Simulation summary

Compound; Method; Remark; Log10 of the forward rate constant in s⁻¹ (200 °C); Log10 of the forward rate constant in s⁻¹ (300 °C); Log10 of the forward rate constant in s⁻¹ (400 °C); Log10 of the backward rate constant in s⁻¹ (300 °C, per site at unit coverages)
surface reaction CHNH* → CH* + NH* on the Si termination of HfSi(210) indexed with b < c < a; harmonic transition-state theory on r2SCAN+rVV10//rev-vdW-DF2; the same calculation in rev-vdW-DF2 missed its lab check on barriers; 3.1; 4.9; 6.2; -6.1